Simulation summary

* transition state 2 of the aqueous-phase Si(OH)3-OSiH3 + HF reaction (Si–O scission, cluster model of SiO2), 3 further explicit waters, etchant at 1 mol/L, associative path; at this point: H transfer: ωB97M-V/SMD//B3LYP-D4 Wiberg bond index of the Si–O bond to the leaving group 0.44, net atomic charge of the silicon centre from intrinsic atomic orbitals 1.92 e, partial charge on the leaving oxygen from intrinsic atomic orbital analysis -0.92 e
* (0001) face of beta-Si3N4 bearing 6.0 NH2 and 6.0 NH species per square nanometre, I atom (bonded to Si) of intact adsorbed SiH2I2, surface coverage 0.67 nm⁻²: r2SCAN on r2SCAN+rVV10 geometries Bader charge on I in the ground state -0.60 e, atoms-in-molecules (AIM) charge on I with the core vacancy present and its charge counted 0.10 e, Bader electrons gained by the adsorbate upon core-hole creation (overestimates the charge transfer) 0.12